First-principles data

- tetragonal Ru-Mn compound Ru5Mn3 (I4/mmm): r2SCAN (remark: not the ground state; doubtful) net magnetization 0.87 μB per atom